{"formula": "SrN6 (010)", "sg": "Fddd", "case": "slab thickness = 8.6 Å", "xc": "LDA", "CBM depth below vacuum [eV]": 2.4}
{"formula": "Rb2TlBr3 (001)", "sg": "Immm", "case": "slab thickness = 7.2 Å", "xc": "HSE06", "CBM depth below vacuum [eV]": 1.1}
{"formula": "AgGaS2", "sg": "Pna21", "case": "(010) surface, 11.9 Å film", "xc": "r2SCAN+D3(BJ)-ATM", "CBM depth below vacuum [eV]": 4.1}
{"formula": "BeGeN2", "case": "(110)-cut slab, roughly 7 angstroms thick, using the ordered phase's crystallographic axes, outermost beryllium atoms replaced by magnesium", "xc": "r2SCAN", "CBM depth below vacuum [eV]": 2.9}